Calculated properties

Formula & Space group & Case & Theory & Remark & Result \\
\hline
ordered In0.5Ga0.5Se & - & neutral Ga vacancy defect in a sheet, 48-atom simulation cell & PBEsol & - & net spin moment of the cell 0.994 μB; largest spin moment on one atom 0.075 μB \\
(11-20) ordered PbS0.5Se0.5 surface & R-3m & thickness t = 4.2 Å & revPBE & doubtful: it includes the strain energy of another functional's geometry & surface energy 0.06 J/m2 \\
HfTaC2 & P4/mmm & - & PBE & - & density of states within about 0.2 eV of the Fermi level 0.265 states/eV per atom; mean Fermi velocity 8.006 10⁵ m/s \\
NaI & Fm-3m & Ag substituting for Na, 1 in 16 & MACE-MPA-0 (machine-learned potential) & - & substitution energy 2.26 eV \\
SnSi4Ge2C3 & Cm & - & PBE & - & density 4.424 g/cm³; mean distance to the nearest neighbour 2.025 Å; lattice constant a 11.75 Å; lattice constant b 3.445 Å; lattice constant c 8.761 Å; β of the conventional cell 119.2 ° \\
(100) α-PbO2-type germanium dioxide surface & - & thickness t = 8.6 Å & PBE & - & electron affinity 6.42 eV \\
Bi3SbTe6 & - & atomically thin sheet & HSE06 & - & ionization potential 5.63 eV \\
titanium orthosilicate & Cmmm & neutral native O interstitial, 24-atom simulation cell & PBE & - & calculated widest gap near the Fermi level 1.584 eV; calculated gap between filled and empty levels 1.584 eV \\